MgHf3N4 (I4/mmm), +0.75% uniaxial strain along [001] / PET-MAD-S 1.6 (machine-learned potential) / V/N 11.3 Å³/atom